Within r2SCAN, Al2Cu3Ru [Cmmm, orthorhombic] (same cell size and shape as NiCu3Al2) is found to have a DOS within ~0.2 eV of E_F of 0.454 states/eV per atom.